At the r2SCAN molecular dynamics level, the recoil ejection of CuBr from the surface of initially clean Cu(111) surface with Br at a coverage of 4.6 × 10¹⁴ cm⁻² (kick along the outward normal to the group CuBr as a whole with ligands that it shared with its neighbours, which has 9 Cu-Cu and 2 Br-Cu bonds to the surface and whose Cu lies 2.02 Å below the highest atom, 0.66 nm² cell at 0 K, one trajectory after a recoil of 5.127 eV) shows a greatest force pulling the CuBr back of 1.80 eV/Å, a rise of the CuBr at the greatest force of 1.31 Å, an angle of its flight from the normal (as the CuBr comes clear) of 24 degrees, a kinetic energy of its lateral motion (as the CuBr comes clear) of 0.02 eV, a kinetic energy of its rotation and vibration (as the CuBr comes clear) of 0.42 eV and a kinetic energy of the slab (as the CuBr comes clear) of 0.21 eV.